Calculated properties

compound & space group & system & functional & remark & result \\
\hline
wurtzite CdS & P63mc & B on Cd's site, with the pure elements as reservoirs & HSE06 & not checked against measurements & formation energy with Fermi level in mid gap 1.52 eV; most stable charge with Fermi level in mid gap 1 e; formation energy with Fermi level at valence band top (charge +1) 0.41 eV \\
wurtzite AlN & P63mc & Re on Al's site, with the pure elements as reservoirs & rev-vdW-DF2 with HSE06 band edges & not checked against measurements & formation energy with Fermi level in mid gap 6.78 eV; most stable charge with Fermi level in mid gap 1 e \\
ZnInGaO4 & R3m & interstitial Ag, with the pure elements as reservoirs & r2SCAN with HSE06 band edges & a lower state may be missing; not checked against measurements & formation energy with Fermi level in mid gap 2.71 eV; most stable charge with Fermi level in mid gap 1 e \\
diamond-cubic Ge & Fd-3m & Co on Ge's site, with the pure elements as reservoirs & r2SCAN with HSE06 band edges & an unsure finite-size correction; not checked against measurements & formation energy with Fermi level in mid gap 1.38 eV; most stable charge with Fermi level in mid gap -1 e \\